[DFT (r2SCAN)] CeMgTl (P-62m): N(E_F) = 0.065 per eV per atom
[r²SCAN+rVV10] Cs₄P₂Se₉ (#15): mean atomic volume = 34.6 Å³ per atom
[DFT (r2SCAN)] Na₄PbGe₂S₆ (#5): effective mass of electrons = 0.59 mₑ
[r²SCAN+rVV10] UI₃Br (#63): spacing between the uppermost valence band and the next one of like spin = 0.00 eV
[r²SCAN+rVV10] Pt2VS6 (P-1): shear elastic modulus = 22.9 GPa, modulus of elasticity = 58.4 GPa, Poisson's ratio σ = 0.28, density = 6.02 g/cm3, bulk modulus of elasticity = 33.5 GPa, universal elastic anisotropy index = 6.0
[DFT (r2SCAN)] SrMg2IrGa (P4/mmm): total spin magnetic moment with spin-orbit coupling = 0.26 μB per formula unit
[DFT (r2SCAN)] MoNi₂Si₂ (#127): avg. Im ε_inter for λ from 800 to 2500 nm = 27
[DFT (r2SCAN)] Ba₂Zn₅In₃ (#115): mean atomic volume = 24.8 Å³ per atom
[DFT (r2SCAN)] W₂Co₃P (#194): elastic tensor component C11 = 581 GPa, elastic tensor component C12 = 174 GPa, elastic tensor component C13 = 182 GPa, elastic tensor component C33 = 669 GPa, elastic tensor component C44 = 145 GPa
[r²SCAN+rVV10] La₆Co₂Pd (#162): reflectance (λ = 450 nm) = 57 %, reflectance (λ = 550 nm) = 51 %, reflectance (λ = 633 nm) = 52 %, reflectance (λ = 650 nm) = 53 %
[DFT (r2SCAN)] Mg6Rh5Sn (Immm): bandgap calculated with spin–orbit coupling (SOC) = 0.00 eV
[DFT (r2SCAN)] Sc₃IrPd₂ (#123): bulk modulus K = 137 GPa
[hybrid DFT (HSE06)] BaSrCa2S4 (Imma): computed energy band gap = 3.12 eV
[DFT (r2SCAN)] Sc₅O₇ (#12): width of the energy range where the principal components of Re ε differ in sign = 0.26 eV, avg. Im ε_inter for λ from 800 to 2500 nm = 4.3
[r²SCAN+rVV10] C₁₁H₂₀N₂O₃ (#1): N 2p PDOS per atom integrated over occupied states = 3.5, normalized first moment of the occupied N 2p projected density of states about the VBM = -5.85 eV
[DFT (r2SCAN)] In₃Sn (#225): Sn 5p PDOS per atom integrated over occupied states = 2.3, centre of gravity of the occupied Sn 5p states with respect to the Fermi energy = -2.94 eV
[r²SCAN+U] CuMg₁₄ZnO₁₆ (#47): formation enthalpy = -2.81 eV atom⁻¹
[r²SCAN+rVV10] KBiCl₆ (#1): ΔE(VB1–VB2) = 0.31 eV
[DFT (r2SCAN)] Ag2ZnO2 (P43212): formation enthalpy = -0.73 eV atom⁻¹
[r²SCAN with spin–orbit coupling] NaBaAlS₃ (#62): valence-band spin splitting = 0.00 meV, k-linear spin-splitting coefficient of the valence band = 0.00 eV Å, conduction-electron spin splitting = 0.00 meV, linear spin-splitting coefficient of the conduction band = 0.00 eV Å
[DFT (r2SCAN)] SnTa₃S₈ (#186): lightness in the CIE L*a*b* color space = 63, a* = 3, CIELAB b* (+ yellow, − blue) = -7, C*_ab = 8
[DFT (r2SCAN)] TiSnAs (#129): reflectance (λ = 450 nm) = 52 %, reflectance (λ = 550 nm) = 50 %, reflectance (λ = 633 nm) = 49 %, reflectance (λ = 650 nm) = 49 %
[DFT (r2SCAN)] CaLa₂GeN (#123): N(E_F) = 0.44 per eV per atom
[DFT (r2SCAN)] Ba3PdCu (P21/m): mean atomic volume = 36.4 Å³ per atom